Calculated properties

We ran PBEsol on r2SCAN geometries on an O vacancy (2.2 Å into the monoclinic HfO2(010) from the electrode's outer plane; nearest its centre are Ti at 2.3 Å, Hf at 2.3 Å and Hf at 2.3 Å) in a stack of (010)-oriented monoclinic HfO$_2$ between two (001)-oriented TiN electrodes (remark: atoms' shifts narrowly missed their lab check; one small model of the interface; the stack has a lower, rebuilt form) and found that its initial-state Ti 2p binding-energy shift caused by the defect (one atom 2.3 Å from the defect's centre) is -0.24 eV, its initial-state Hf 4f binding-energy shift caused by the defect (mean over 3 atoms 2.3 Å from the defect's centre) is -0.10 eV, its initial-state Hf 4f binding-energy shift caused by the defect (one atom 2.5 Å from the defect's centre) is -0.13 eV, its initial-state O 1s binding-energy shift caused by the defect (one atom 2.7 Å from the defect's centre, the lower in value of 2 sorts there) is 0.00 eV, its initial-state O 1s binding-energy shift caused by the defect (one atom 2.7 Å from the defect's centre, the higher in value of 2 sorts there) is 0.07 eV and its initial-state O 1s binding-energy shift caused by the defect (mean over 2 atoms 2.8 Å from the defect's centre) is 0.04 eV.